An O atom (of a hydroxyl; neighbours In at 2.12 Å (which has 6 O), In at 2.14 Å (6 O); H at 0.980 Å; 0.98 Å from the defect) at interstitial H (charge +1; as a hydroxyl; nearest metals Ga at 2.5 Å, Ga at 2.5 Å, In at 2.7 Å, In at 2.7 Å and In at 3.0 Å) in amorphous InGaZnO$_4$ quenched at 3 K/ps was studied in LAK ΔSCF on r2SCAN geometries (remark: a learned potential made the glass; without the cell's charged background, about 0.2 eV higher per unit of positive charge), where its ΔE$_B$(O 1s) with respect to the pristine-film O average equals 1.45 eV.